compound, case, theory, remark, result
SiH₃ adsorbed on Si-terminated Mo₃Si(110) precovered with 6.7 I per nm², surface cell area 1.35 nm², rev-vdW-DF2, -, shortest bond from adsorbate Si to surface Si 2.31 Å; shortest bond from adsorbate Si to surface Mo 2.76 Å; shortest bond from adsorbate H to surface Mo 1.86 Å; longest Si-H bond length within the adsorbate 1.60 Å
SiH3SiHSiH3 adsorbed on Si-terminated PtSi(011) (axes b < a < c) precovered with 3.8 CH2CHCH2 per nm², 1.58 nm² cell, rev-vdW-DF2, -, shortest bond from adsorbate Si to surface Si 2.36 Å; longest Si-H bond length within the adsorbate 1.50 Å; Si-Si bond length within the adsorbate 2.35 Å
SiH2I adsorbed on Si-terminated tetragonal WSi2(112) precovered with 8.0 Cl per nm², 1.24 nm² cell, rev-vdW-DF2, "the surface itself rearranges; the layer rearranges into a higher form than its reference, and a lower one may exist; the layer has a lower arrangement that the search missed; may include a further rebuilding of the surface", shortest bond from adsorbate Si to surface Si 2.38 Å; Si-H bond length within the adsorbate 1.49 Å; Si-I bond length within the adsorbate 2.46 Å